- a-Nb0.6Hf0.4O2.3/InGaAs2 insulator-semiconductor interface: dielectric-dependent PBE0 (remark: a learned potential made the glass; this method failed its lab check) theoretical insulator gap 5.210 eV